Computed values

LC-ωPBE-D3(BJ)/SMD//B3LYP-D4 predicts that the aqueous cleavage of the Si-Si bond of SiH-Si across the dimer of a nine-atom cage cut from Si(100) and capped with H (a cluster model of silicon) by F⁻ (3 further explicit waters, etchant at 1 mol/L, associative path) (remark: this method missed its lab check; the change with temperature is unreliable) has a log10 of the reaction rate per bond in 1/s from the Eyring equation at 80 °C with 1 M etchant of -3.8.
ωB97M-V/C-PCM//B3LYP-D4 predicts that the aqueous cleavage of the Si-N bond of Si(SiH3)(NH2)2-NHSiH3 (a cluster model of silicon-rich nitride) by water (3 further explicit waters, in pure water, associative path) (remark: this method missed its lab check; the change with temperature is unreliable; ωB97M-V's Si-N barriers are far below those from measured etch rates) has a log10 k (Eyring, per bond, k in s⁻¹, 80 °C, pure water) of 0.1 and a log10 k (Eyring, per bond, k in s⁻¹, 160 °C, pure water) of 0.8.
transition-state theory on optB88-vdW//r²SCAN+rVV10 (no better than guessing on published processes) predicts that the initial uptake of dicarbonyl(methylcyclopentadienyl)(nitrosyl)molybdenum after the inhibitor butanethiol (100 Pa; a layer with a one-molecule gap in each cell wherever it stays) on TiN(100) (bare) versus OH-terminated a-SiO2 at 4.1 per nm² (precursor at 10 Pa) (remark: r2SCAN+rVV10 missed its lab check on sticking probabilities; first steps on ideal surfaces, not a film's selectivity; one patch of a glass that a learned potential made; the slab has a lower form; this approach missed its lab check on selectivity; uptake on TiN(100) is rough) has a base-10 logarithm of the TiN(100)-to-SiO2 uptake rate ratio at 250 °C of -10.4.
r²SCAN+rVV10 gives the reaction N-H* + Mo(NtBu)2(NMe2)2 → N-Mo(NtBu)2(NMe2)* + HNMe2 (Mo(NtBu)2(NMe2)2 = bis(tert-butylimido)bis(dimethylamido)molybdenum) on amorphous Si3N4 with 4.3 NH2 and 4.3 NH per 100 Å² of surface (2.33 nm² cell) (remark: not checked against measurements; its edge-sharing tetrahedra may be unusually reactive; one patch of a glass that a learned potential made; the gaseous product is hardly bound there; the slab has a lower form) a reaction energy before product desorption, relative to the separated reactants of -0.70 eV.
rev-vdW-DF2 predicts that the band of the Hf-N stretch of N bonded to two C and Hf (mixed with the rock of CH3 bonded to N; skeletal bend at N bonded to two C and Hf; the 2nd highest in wavenumber of 3 such; one mode per cell) at the reacting site after the step O-H* + Hf(NEtMe)4 → O-Hf(NEtMe)3* + HNEtMe on Ge(100)-(2×1), with one OH and one H on each dimer, and every OH on the same side of the row (1.3 nm² cell) (remark: not checked against measurements; the product may have lower forms) has an infrared intensity I⊥ (per cell, field perpendicular to the surface plane) of 0.0 km/mol.
r²SCAN+rVV10 predicts that a surface N atom (bonded to 5 Ti, and to Al of the adsorbate; 0.1 Å above the adsorbate-free surface's top heavy atom) beside intact adsorbed AlMe2(OiPr) on clean TiN(100) (coverage 0.86 per nm²) has a min. N-Ti bond distance of 2.19 Å, a longest N–Ti bond length of 2.24 Å and a d(N–Al_ads) of 1.92 Å.
r²SCAN gives interstitial O in amorphous In-Zn oxide (In:Zn = 2:1) (at a site where it rests at charge 0 as a peroxide ion, with O bonded to In at 2.07 Å, In at 2.37 Å, and O bonded to Zn at 2.02 Å, In at 2.26 Å, In at 2.28 Å) (remark: a learned potential made the glass; not checked against measurements, and a related check on crystals missed; the RPA puts such levels lower in energy; one site in one model; includes a lasting rearrangement of the glass) a (0/2-) transition level below the conduction band of 0.74 eV.
PBEsol predicts that rock salt GaN with Ca on 8.33% of the cation sites and Ti on 8.33% of the cation sites (stress-free, one quasi-random Ga40Ca4Ti4N48 cell) (remark: the same calculation in r2SCAN+rVV10 missed its lab check) has an E − Ewz of 579.0 meV per formula unit.
ωB97M-V/SMD//B3LYP-D4 gives the aqueous cleavage of the Si-Si bond of Si(OH)-Si at a corner of a ten-atom cage cut from silicon and capped with H, as on a (111) face (a cluster model of silicon) by water (3 further explicit waters, in pure water, associative path) (remark: this method missed its lab check; the vibrations don't confirm a saddle) an electronic energy of the first transition state (Si–O bond formation with hydrogen transfer) with respect to the isolated reactants of 48.1 kJ/mol and an Eel(TS2, Si–Si breaking) − Eel(separated reactants) of 53.3 kJ/mol.
r²SCAN gives Cu at the Σ11 (332) symmetric tilt grain boundary about [1-10] in bcc Mo (most stable site, one solute atom per 0.93 nm²) a smallest Cu-Mo spacing around the Cu solute of 2.51 Å, a Bader partial charge of the Cu impurity atom of -0.59 e and an atomic volume of the Cu solute (Voronoi) of 15.1 Å^3.
r²SCAN+rVV10 predicts that a single Cu adatom on Ir(111) covered by one pseudomorphic Rh layer (remark: the program warned about an electronic state; the added element's arrangement is assumed) has a shortest distance to an Rh atom at the most stable adsorption site of 2.48 Å, a had at the global-minimum site (zero at the clean surface's outermost atom) of 1.90 Å, an atoms-in-molecules (AIM) charge at the lowest-energy site of 0.17 e, an abs(ms) of the adatom from Hirshfeld partitioning, lowest-energy adsorption site of 0.00 μ_B and an E_hcp − E_fcc of 0.028 eV.
ωB97M-V//r²SCAN+rVV10 predicts that the ligand transfer F* + Al(CH3)3 → CH3* + AlF(CH3)2, which hands CH3 to a top Si atom (originally bonded to 3 O and 1 F) on α-cristobalite SiO2(101) with 4.9 F per nm² (1.63 nm² cell) (remark: r2SCAN+rVV10 missed its lab check on barriers; a higher saddle may lie on the way) has an Ea from the adsorbed state of 0.63 eV, a transition-state energy relative to the separated reactants of 0.15 eV, an ETS − E_products(ads) of 1.58 eV and an effective barrier including desorption, defined as the largest rise from any state to a later state of 0.66 eV.